compound	case	functional	remark	O 1s XPS binding energy shift (initial-state approximation) referenced to the mean of all O sites in the defect-free film [eV]	initial-state O 1s core-level binding energy shift relative to the same atom in the defect-free structure [eV]
amorphous InGaZnO4 (cooled at 270 K/ps)	O atom (bonded to 2 In, 1 Ga and 1 Zn; 3.82 Å from the defect) at an O vacancy (charge 0; the missing O was bonded to 3 In and 1 Ga; nearest metals In at 1.5 Å, In at 2.1 Å, In at 2.4 Å, Ga at 2.8 Å and In at 3.7 Å)	r2SCAN	not checked against measurements; a learned potential made the glass; with the core hole its sign may differ	-0.05	0.12
amorphous In-Ga-Zn oxide (In:Ga:Zn = 4:2:3)	O atom (bonded to 3 In and 1 Zn; 3.58 Å from the defect) at interstitial H (charge -1; as a hydroxyl; nearest metals In at 2.6 Å, In at 2.8 Å, Zn at 2.8 Å, In at 2.9 Å and Zn at 3.0 Å)	r2SCAN	not checked against measurements; a learned potential made the glass; it may ionize in a larger cell; metals trap two of the electrons, and in HSE06 such forms are almost never as stable as charge +1; without the cell's charged background, about 0.2 eV higher per unit of positive charge; with the core hole its sign may differ	0.20	0.13
amorphous In-Zn-O with In:Zn = 1:1	O atom (bonded to 1 In and 3 Zn; 2.90 Å from the defect) at an O vacancy holding one H (charge +1; as H on metal; the missing O was bonded to 1 In and 3 Zn; nearest metals Zn at 1.9 Å, In at 1.9 Å, Zn at 2.1 Å, Zn at 2.6 Å and Zn at 3.3 Å)	r2SCAN	not checked against measurements; a learned potential made the glass; without the cell's charged background, about 0.2 eV higher per unit of positive charge; with the core hole its sign may differ	0.05	0.20
amorphous In-Ga-Zn oxide (In:Ga:Zn = 3:2:1)	O atom (bonded to 3 In; 3.45 Å from the defect) at interstitial H (charge -1; as H on metal; nearest metals In at 1.7 Å, In at 2.0 Å, Ga at 2.6 Å, Ga at 2.7 Å and Ga at 3.5 Å)	r2SCAN	not checked against measurements; a learned potential made the glass; usually not the lowest form at this charge; without the cell's charged background, about 0.2 eV higher per unit of positive charge; with the core hole its sign may differ	-0.36	0.24
amorphous In-Ga-Zn oxide (In:Ga:Zn = 3:1:1)	O atom (bonded to 3 In and 1 Zn; 3.01 Å from the defect) at an O vacancy holding two H (charge 0; as two H on metals; the missing O was bonded to 3 In and 1 Ga; nearest metals Ga at 1.8 Å, In at 2.3 Å, In at 2.7 Å, In at 2.7 Å and In at 3.4 Å)	r2SCAN	not checked against measurements; a learned potential made the glass; with the core hole its sign may differ	0.04	-0.21
In-Ga-Zn oxide (amorphous, 2:1:3 metal atomic ratio)	O atom (bonded to 1 In, 1 Ga and 1 Zn; 3.39 Å from the defect) at interstitial H (charge -1; as H on metal; nearest metals Zn at 1.6 Å, Zn at 1.7 Å, In at 2.9 Å, In at 3.1 Å and Zn at 3.3 Å)	r2SCAN	not checked against measurements; a learned potential made the glass; usually not the lowest form at this charge; without the cell's charged background, about 0.2 eV higher per unit of positive charge; with the core hole its sign may differ	-0.51	0.01
amorphous Ga-Zn-O with Ga:Zn = 5:1	O atom (bonded to 2 Ga and 1 Zn; 3.01 Å from the defect) at an O vacancy (charge +2; the missing O was bonded to 2 Ga and 2 Zn; nearest metals Ga at 2.2 Å, Ga at 2.4 Å, Zn at 2.5 Å, Zn at 2.7 Å and Ga at 3.0 Å)	r2SCAN	not checked against measurements; a learned potential made the glass; includes a lasting rearrangement of the glass; without the cell's charged background, about 0.2 eV higher per unit of positive charge; with the core hole its sign may differ	0.50	0.57
In-Ga-Zn oxide (amorphous, 1:2:1 metal atomic ratio)	O atom (bonded to 1 In, 1 Ga and 1 Zn; 2.88 Å from the defect) at an O vacancy holding two H (charge +2; as one H on metal and a hydroxyl; the missing O was bonded to 1 In, 2 Ga and 1 Zn; nearest metals Ga at 1.7 Å, Ga at 2.2 Å, In at 2.4 Å, Zn at 2.5 Å and Zn at 3.6 Å)	r2SCAN	not checked against measurements; a learned potential made the glass; without the cell's charged background, about 0.2 eV higher per unit of positive charge; with the core hole its sign may differ	-0.56	-0.11
In-Ga-Zn oxide (amorphous, 5:1:6 metal atomic ratio)	O atom (bonded to 2 In, 1 Ga and 1 Zn; 2.96 Å from the defect) at interstitial H (charge -1; as H on metal; nearest metals Zn at 1.7 Å, Zn at 1.8 Å, Zn at 2.7 Å, Zn at 3.1 Å and Zn at 3.2 Å)	r2SCAN	not checked against measurements; a learned potential made the glass; usually not the lowest form at this charge; without the cell's charged background, about 0.2 eV higher per unit of positive charge; with the core hole its sign may differ	0.61	-0.01
amorphous Ga-Zn-O with Ga:Zn = 2:1	O atom (bonded to 2 Ga and 1 Zn; 2.83 Å from the defect) at an O vacancy holding one H (charge -1; as H on metal; the missing O was bonded to 2 Ga and 1 Zn; nearest metals Ga at 1.4 Å, Zn at 1.5 Å, Ga at 2.1 Å, Zn at 3.1 Å and Ga at 3.3 Å)	r2SCAN	not checked against measurements; a learned potential made the glass; metals trap two of the electrons, and in HSE06 such forms are almost never as stable as charge +1; without the cell's charged background, about 0.2 eV higher per unit of positive charge; with the core hole its sign may differ	-0.28	-0.05
amorphous Ga2O3	O atom (bonded to 2 Ga; 3.08 Å from the defect) at an O vacancy (charge +2; the missing O was bonded to 4 Ga; nearest metals Ga at 2.1 Å, Ga at 2.2 Å, Ga at 2.3 Å, Ga at 2.4 Å and Ga at 3.3 Å)	r2SCAN	not checked against measurements; a learned potential made the glass; without the cell's charged background, about 0.2 eV higher per unit of positive charge; with the core hole its sign may differ	-0.83	0.25
In-Ga-Zn oxide (amorphous, 1:3:2 metal atomic ratio)	O atom (bonded to 2 Ga and 2 Zn; to 2 Ga and 1 Zn without the defect; 2.68 Å from the defect) at interstitial H (charge -1; as a hydroxyl; nearest metals Ga at 2.4 Å, Ga at 2.5 Å, Zn at 2.6 Å, Zn at 2.7 Å and In at 2.8 Å)	r2SCAN	not checked against measurements; a learned potential made the glass; metals trap two of the electrons, and in HSE06 such forms are almost never as stable as charge +1; without the cell's charged background, about 0.2 eV higher per unit of positive charge; with the core hole its sign may differ	0.41	0.14